Compound & Space group & Case & Theory & Result \\
\hline
TaV$_2$SiC$_4$ & P3m1, #156 & under biaxial strain of -1% in the (10$\bar{1}$0) plane & HISS & N(E) within ~0.2 eV of E$_F$ 0.376 states/eV per atom; E(ε) − E(0) 3.097 meV atom⁻¹; ⟨σ$_∥$⟩ (tension positive) -4.284 GPa \\
Ta$_5$Fe & P4/mmm, #123 & under biaxial strain of -2.4% in the (100) plane & r2SCAN+rVV10 & N(E) within ~0.2 eV of E$_F$ 0.885 states/eV per atom; DOS spin polarization near E$_F$ 6.13 %; highest spin magnetic moment among all atomic sites 1.640 μ_B; E(ε) − E(0) 15.88 meV atom⁻¹; ⟨σ$_∥$⟩ (tension positive) -6.221 GPa \\